Calculated properties

[PBEsol on r2SCAN geometries] ZrC (Fm3̄m, cubic), palladium diffusion via vacancies, on C's site, paired with a vacancy of C, rich limits set by the pure elements or spontaneous vacancies, ignoring other compounds (remark: the same calculation in r2SCAN missed its lab check; diffusion in real samples may be far faster): activation energy of diffusion with equilibrium vacancies (Zr-rich) = 2.86 eV, activation energy of diffusion with equilibrium vacancies (C-rich) = 3.83 eV
[DFT-r2SCAN] Mg substituting on the W site at the (211) twin interface in C11b-type WSi₂, one solute atom per 0.85 nm² (remark: not checked against measurements): Rice-Wang change in the work of separation per solute atom (negative if embrittling) (solute left where the cleavage finds it) = -2.04 eV, change in the work of separation per area (solute left where the cleavage finds it) = -0.38 J/m², free-surface segregation energy from a substitutional site in bulk WSi2 (negative if bound) (solute left where the cleavage finds it) = -3.18 eV
[PBEsol on HSE06 geometries] SiO₂ film on the Si(001) substrate, Si dangling bond (backed by three O) with added S (charge -1; 2.9 Å into the amorphous SiO2 from the interface; nearest its centre are S at 1.0 Å, Si at 1.0 Å and O at 2.3 Å) in a stack (remark: atoms' shifts narrowly missed their lab check; one small model of the interface): initial-state O 1s binding-energy shift caused by the defect (one atom 3.6 Å from the defect's centre, the highest in value of 3 sorts there) = -0.42 eV, initial-state Si 2p binding-energy shift caused by the defect (one atom 3.6 Å from the defect's centre) = -0.63 eV, initial-state Si 2p binding-energy shift caused by the defect (mean over 2 atoms 3.8 Å from the defect's centre) = -0.79 eV, initial-state O 1s binding-energy shift caused by the defect (mean over 2 atoms 3.8 Å from the defect's centre) = -0.53 eV, initial-state O 1s binding-energy shift caused by the defect (mean over 2 atoms 4.5 Å from the defect's centre, the lower in value of 2 sorts there) = -0.61 eV, initial-state O 1s binding-energy shift caused by the defect (one atom 4.5 Å from the defect's centre, the higher in value of 2 sorts there) = -0.50 eV
[PBE0-D3(BJ)/SMD//B3LYP-D4] the aqueous cleavage of the Si-N bond of Si(OH)3-NHSiH3 (a cluster model of silicon nitride) by HF2⁻, 6 further explicit waters, etchant at 1 mol/L, associative path (remark: this method missed its lab check): Gibbs energy of the reactant complex relative to the separated reactants (25 °C) = 7.7 kJ/mol, Gibbs energy of the first transition state relative to the separated reactants (Si-F forms, 25 °C) = 55.0 kJ/mol, Gibbs energy of the intermediate relative to the separated reactants (adduct, 25 °C) = 4.0 kJ/mol, Gibbs energy of the second transition state relative to the separated reactants (Si-N breaks, 25 °C) = 10.4 kJ/mol, Gibbs energy of the product complex relative to the separated reactants (25 °C) = -29.2 kJ/mol
[DD-r2SCAN] ordered Hf₀.₅Zr₀.₅O₂ (Pc, monoclinic), V_O-Hᵢ associate, on the O site with 2 Hf + 1 Zr neighbours at a mean 2.11 Å, net spin 1 μB at charge +2 and 0 μB at charge +1, in a metastable form at charge +1 (remark: one charge is never the lowest (negative U); the pair isn't bound at some charges; such values missed their lab check): relaxation energy (charge +2, from the geometry of charge +1) = 0.98 eV, Huang Rhys factor (charge +2, from the geometry of charge +1) = 30, effective phonon energy (charge +2, along the +2/+1 configuration coordinate) = 26 meV, relaxation energy (charge +1, from the geometry of charge +2) = 0.89 eV, Huang Rhys factor (charge +1, from the geometry of charge +2) = 27, effective phonon energy (charge +1, along the +2/+1 configuration coordinate) = 25 meV
[rev-vdW-DF2] reaction Al(acac)(CH3)2* → Al(acac)(CH3)* + CH3* on Al/Ru-terminated RuAl(110), acac: acetylacetonate: Al-C distance in the transition state (breaking bond) = 2.45 Å, magnitude of the transition state's imaginary frequency (rigid slab) = 90 cm-1, net Bader charge on the adsorbate in the transition state = -0.95 e, zero-point correction to the forward barrier = -0.02 eV
[B3LYP-D4/C-PCM] HF-assisted Si(NHSiH₃)₃-NH₂ + H2O reaction (aqueous Si–N cleavage, silicon nitride cluster model), 3 further explicit waters, etchant at 1 mol/L, associative path (remark: this method missed its lab check; another of the molecules may react from a side branch more easily; ωB97M-V's Si-N barriers are far below those from measured etch rates): Gibbs energy rise at 25 °C (between the two points that set ωB97M-V's barrier) = 56.0 kJ/mol
[optB88-vdW on rev-vdW-DF2 geometries] clean h-La₂O₃(0001) surface, ordered monolayer of the amine C6H7N (R-NH2 → RNH2*, R = phenyl), 2.99 molecules per nm², 2 per cell (remark: not checked against measurements): reaction energy per molecule (from the uncoated surface and the gas, negative if favourable) = -1.20 eV
[PBEsol on HSE06 geometries] monoclinic Ga₂O₃, F_O-Li_Ga associate, charge 0, spin 1/2, on the Ga site with 4 O at a mean 1.84 Å and the O site with 3 Ga at a mean 1.91 Å, about C1 symmetry, nucleus: F with 1 Li at 1.93 Å and 2 Ga at 2.02 to 2.03 Å, part of the defect, 3.01 Å from the atom with the most spin (remark: in a test radical the isotropic part was over 25% off the all-electron value): isotropic ¹⁹F hyperfine coupling a = -2.59 MHz, axial ¹⁹F hyperfine coupling b (A∥ = a + 2b) = 3.98 MHz
[r2SCAN+rVV10] Al self-adatom on Al(111) with 25 at.% Au in the outermost layer (remark: the added element's arrangement is assumed): distance to the nearest Al atom (at the easiest hop's saddle) = 2.61 Å, height above the clean surface's outermost atom (at the easiest hop's saddle) = 2.11 Å, magnitude of its Hirshfeld spin moment (at the easiest hop's saddle) = 0.00 μB
[optB88-vdW//rev-vdW-DF2] surface reaction Si₃H₈* → SiH₃SiHSiH₃* + H* on CoSi (100), Co/Si-terminated, carrying 1.9 EtCp per nm² beforehand, 1.56 nm² cell (remark: the same calculation in rev-vdW-DF2 missed its lab check on clean surfaces' barriers; the barrier may be too high, as the path starts above the reactants' lowest state): reverse activation barrier from the separately adsorbed products = 0.89 eV, energy of the transition state relative to the gas-phase reactant = -2.08 eV
[DFT-r2SCAN] niobium in place of an tantalum atom in amorphous Ta₄N, mean over sites (remark: not checked against measurements; a learned potential made the glass; sites were chosen for an easy hop of the host's atom): binding energy to a neighbouring Ta vacancy (positive if they attract) = 0.06 eV, barrier to hop into a neighbouring Ta vacancy = 0.64 eV, activation energy of the vacancy hop relative to Ta's own (barrier difference less binding) = -0.20 eV
[LAK on r2SCAN geometries] amorphous InGaZnO_x (In/Ga/Zn molar ratio 1/4/1), Zn atom (with a share of the trapped electrons; neighbours O at 1.96 and 2.06 Å; H at 2.23 Å; nearest metal Ga at 2.41 Å; 1.56 Å from the defect) at an O vacancy holding one H (charge -1; as H on metal; the missing O was bonded to 2 Ga and 1 Zn; nearest metals Zn at 1.6 Å, Ga at 1.7 Å, Ga at 1.9 Å, Ga at 3.2 Å and Ga at 3.2 Å) (remark: such values missed their lab check; a learned potential made the glass; metals trap two of the electrons, and in HSE06 such forms are almost never as stable as charge +1): quadrupole coupling C_Q of ⁶⁷Zn = 37.0 MHz, field-gradient asymmetry η = 0.59
[PW6B95-D3(BJ)//ωB97X-D3(BJ)] reaction of TaCl₅ with CH₃SH to form Ta(CH₃S)Cl₄ and HCl in the gas phase (remark: the same calculation in ωB97M-V missed its lab check on activation energies; the saddle lies below the separated products): activation enthalpy at 298 K (from separated reactants, singlet path) = 14.1 kJ/mol
[r2SCAN+rVV10] bilayer of ZrSSe (S-Zr-Se from the bottom) with its upper layer shifted 7/12 of the cell's long diagonal from AbC CbA stacking, sites lettered from the bottom, anions in capitals, AbC AcB is at 1/3 (remark: not checked against measurements): energy relative to AbC AcB stacking = 4.97 meV per unit cell, interlayer spacing between the facing atomic planes = 3.167 Å, electrostatic potential step (vacuum above minus below) = -157.1 mV
[DFT-HSE06] cubic Y₂O₃ (Ia3̄, cubic), point defect Bi_Y, charge -1, spin 1/2, on the Y site with 6 O at a mean 2.28 Å, about C3 symmetry, nucleus: O with 4 Y at 2.25 to 2.33 Å, 4.44 Å from the atom with the most spin, mean of 3 alike (remark: this charge is never the stable one): isotropic ¹⁷O hyperfine coupling a = -0.85 MHz, axial ¹⁷O hyperfine coupling b (A∥ = a + 2b) = -0.24 MHz, quadrupole coupling eQVzz/h of ¹⁷O = -0.80 MHz, field-gradient asymmetry η = 0.47, net spin on the atom (in its Voronoi cell) = 0.002 electrons, net p spin on the atom (in its PAW sphere) = 0.001 electrons
[harmonic transition-state theory on RPBE//rev-vdW-DF2] the reaction Si2H6* → 2 SiH3* on Ni/Si-terminated NiSi(111) precovered with 1.9 (Cp) per nm², 1.54 nm² cell (remark: only an estimate, as no saddle converged; the reactant is unbound in this method, so this means little): log10 of the forward rate constant in s⁻¹ (200 °C) = 3.8, log10 of the forward rate constant in s⁻¹ (300 °C) = 4.9, log10 of the forward rate constant in s⁻¹ (400 °C) = 5.7
[DFT-PBEsol] hydroxylated alpha-Al₂O₃ (0001) carrying 15.3 × 10¹⁴ bridging OH/cm², band of the C-C stretch of CH3 bonded to C (mixed with the rock of CH3 bonded to C; one mode per cell) at the reacting site after the step O-H* + Ru(EtCp)2 → O-Ru(EtCp)* + EtCpH, 1.4 nm² cell (remark: not checked against measurements; the product may have lower forms): infrared intensity (per cell, field normal to the surface) = 0.0 km/mol
[DFT-r2SCAN] GaP, N_P-V_P associate, charge -1, C1 symmetry, local vibrational mode: the 2nd highest of 3: harmonic wavenumber = 487 cm-1, harmonic wavenumber (64-site cell, one k-point) = 495 cm-1, harmonic wavenumber (¹⁵N in place of ¹⁴N at the defect's N) = 472 cm-1
[PBEsol on HSE06 geometries] HfO2/SiO2 on Si(110), O vacancy (charge 0; 2.2 Å into the amorphous SiO2 from the SiO2/HfO2 interface nearest the channel's upper face; nearest its centre are Si at 1.3 Å, Hf at 1.9 Å and O at 2.6 Å) in a stack (remark: atoms' shifts narrowly missed their lab check; one small model of the interface): initial-state O 1s binding-energy shift caused by the defect (one atom 3.4 Å from the defect's centre) = -0.04 eV, initial-state O 1s binding-energy shift caused by the defect (one atom 3.6 Å from the defect's centre) = 0.01 eV, initial-state Si 2p binding-energy shift caused by the defect (one atom 3.7 Å from the defect's centre) = 0.01 eV, initial-state O 1s binding-energy shift caused by the defect (one atom 3.8 Å from the defect's centre, the lower in value of 2 sorts there) = 0.06 eV, initial-state O 1s binding-energy shift caused by the defect (one atom 3.8 Å from the defect's centre, the higher in value of 2 sorts there) = 0.25 eV, initial-state O 1s binding-energy shift caused by the defect (one atom 3.9 Å from the defect's centre) = 0.05 eV
[binary-encounter-Bethe (BEB) theory on G0W0 levels//ωB97X-D3(BJ)] gaseous FeH2(CO)2, name: dicarbonyldihydridoiron (remark: not checked against measurements): total electron-impact ionization cross section at 10 eV = 0.0828 Å², total electron-impact ionization cross section at 12 eV = 0.643 Å², total electron-impact ionization cross section at 15 eV = 1.61 Å², total electron-impact ionization cross section at 20 eV = 3.53 Å², total electron-impact ionization cross section at 30 eV = 6.77 Å², total electron-impact ionization cross section at 50 eV = 9.67 Å²
[DFT-PBEsol] (2×1)-reconstructed Si(100) surface with each dimer atom capped by a single H, band of the C-C stretch of CH bonded to two C and Ru (the lower in wavenumber of 2 such; one mode per cell) at the reacting site after the step Si-H* + RuCp2 → Si-Ru(C5H5)* + CpH, 1.2 nm² cell (remark: the product may have lower forms): harmonic wavenumber = 1105 cm-1
[r2SCAN with semicore states] amorphous InGaZnO_x (In/Ga/Zn molar ratio 1/1/2), O atom (bonded to 1 In and 2 Ga at 1.88 to 2.16 Å), defect-free, quenched sample 8 (remark: such values missed their lab check; a learned potential made the glass): quadrupole coupling C_Q of ¹⁷O = 6.51 MHz
[LAK on r2SCAN geometries] non-crystalline In-Zn oxide of metal composition In:Zn = 2:1, O atom (bonded to 2 In and 1 Zn; to 1 In and 2 Zn without the defect; 3.00 Å from the defect) at interstitial H (charge -1; as H on metal; nearest metals Zn at 1.6 Å, Zn at 1.7 Å, In at 2.9 Å, In at 3.3 Å and Zn at 3.6 Å) (remark: such values missed their lab check; a learned potential made the glass; usually not the lowest form at this charge; includes a lasting rearrangement of the glass): quadrupole coupling C_Q of ¹⁷O = 5.78 MHz
[DFT-r2SCAN] amorphous In-Ga-Zn oxide (In:Ga:Zn = 1:1:4), O atom (bonded to 1 Ga and 3 Zn; 3.70 Å from the defect) at interstitial H (charge -1; as a hydroxyl; nearest metals Zn at 2.5 Å, Zn at 2.7 Å, Zn at 2.8 Å, Zn at 2.8 Å and Ga at 3.0 Å) (remark: not checked against measurements; a learned potential made the glass; metals trap two of the electrons, and in HSE06 such forms are almost never as stable as charge +1; without the cell's charged background, about 0.2 eV higher per unit of positive charge; with the core hole its sign may differ): initial-state O 1s binding-energy shift (relative to its element's mean in the defect-free film) = -0.04 eV, initial-state O 1s binding-energy shift (relative to the same atom without the defect) = 0.04 eV
[PBE0-D3(BJ)//ωB97X-D3(BJ)] the gas-phase abstraction Ir(acac)3 + OH → Ir(CH3C(O)CHC(CH2)O)(acac)2 + H2O, acac: acetylacetonate (remark: the same calculation in ωB97M-V missed its lab check on activation energies): activation enthalpy at 298 K (from separated reactants, doublet path) = -23.7 kJ/mol
[PBEsol + Landauer transport] interstitial H at the Σ5 (310)[001] symmetric tilt grain boundary in θ-CuAl2, 1.1 solute atoms per nm² (remark: the same calculation in r2SCAN missed its lab check on pure metals' clean boundaries; may include another fault beside the boundary; the solute hardly binds there; the solute's site lies off the boundary plane; may not be converged): specific resistance added to the clean boundary's = 0.037 fΩ m², specific resistance = 0.484 fΩ m², mean electron reflection probability = 31.7 %, Landauer conductance per area = 0.6539 ×10¹⁵ S/m²
[RPBE//rev-vdW-DF2] HCHO* → CH₂* + O* on Ru(0001) with 1.3 1,5-cyclooctadiene molecules per nm² preadsorbed, 1.59 nm² cell, cod: 1,5-cyclooctadiene (remark: the clean surface's cell may differ in width): energy of the transition state less that on the clean surface, both relative to the gas = 0.04 eV
[HSE06-D3(BJ)//r2SCAN+rVV10] ScF3(100) at its fivefold site, ligand transfer F* + TiCl4 → Cl* + TiFCl3, which hands Cl to a top Sc atom (originally bonded to 5 F), 1.62 nm² cell (remark: not checked against measurements): energy of the most strongly bound state found (relative to the separated reactants) = -1.80 eV, reaction energy (from the most strongly bound state found to the separated products) = 1.70 eV
[HSE06-D3(BJ)//r2SCAN+rVV10] clean (0001) surface of AlN with aluminum adatoms in a 2×2 pattern, reaction B(C2H5)3(g) → B(C2H5)2* + C2H5* (dissociative adsorption; B(C2H5)2 goes to the Al adatom and C2H5 to the Al rest atom) at an adatom and the nearest rest atom (bare Al and bare Al), 1.00 nm² cell (remark: r2SCAN+rVV10 missed its lab check on barriers): activation barrier (from the adsorbed state) = 0.75 eV, transition-state energy (relative to the separated reactants) = -0.98 eV, reverse barrier = 0.38 eV, overall barrier (largest rise from any state to a later one) = 0.75 eV
[RPBE on r2SCAN geometries] Nb4N3 (I4/mmm), Sc on Nb's site, the lowest of the inequivalent sites (remark: not checked against measurements): solution energy (against bulk Sc and bulk Nb) = -1.51 eV
[HSE06+D3(BJ)//r2SCAN+rVV10] Pd6/MoS₂ monolayer, freestanding, with 1 in 16 top S atoms vacant, lowest form found, unreacted with the surface (remark: the same calculation in r2SCAN+rVV10 missed its lab check): binding energy per atom against free atoms (positive if bound) = 2.96 eV